Cu2 Te3 Zr1 (C2/m), Br_{Te} center (next to 2 Cu and 2 Zr), 1/12 substitution by N12 (remark: doubtful: it includes the strain energy of another functional's geometry) -> substitutional energy 0.13 eV
B2 Ir2 Sr1 (Fddd), C_{B} center, 1/12 substitution by PBEsol -> density of states within about 0.4 eV of the Fermi energy 0.211 states/eV per atom
Ag1 Cu4 Sn1 (F-43m), neutral V_{Ag} center, 24-atom host supercell by WC -> density of states within about 0.4 eV of the Fermi energy 0.402 states/eV per atom
TaNbCo (Fmmm), (110) surface, 6.4 Å film by HSE12 -> workfunction 4.17 eV